{"compound": "Bi1 Ga4 Sb3", "space_group": "P-43m, no. 215", "method": "WC", "density of states within about 0.4 eV of the Fermi energy [states/eV per atom]": 0.054}
{"compound": "Ga1 In3 S2 Se1 Te1", "space_group": "Pm, no. 6", "method": "optB88-vdW", "hole effective mass (harmonic mean over directions) [m₀]": 0.630, "formation energy referenced to the Pm phases of In3GaTeS3 and In3GaTeSe3 [meV per atom]": -3.922}
{"compound": "Mo1 Ni1 W2", "space_group": "P4/mmm, no. 123", "method": "HSE06", "remark": "without LO-TO splitting", "ω_max(Γ) [cm⁻¹]": 263}
{"compound": "Fr1 Rb3 Se1 Te1", "space_group": "I212121, no. 24", "method": "HSE03", "formation energy referenced to the P-4m2 phases of FrRb3Te2 and FrRb3Se2 [meV per atom]": 5.940}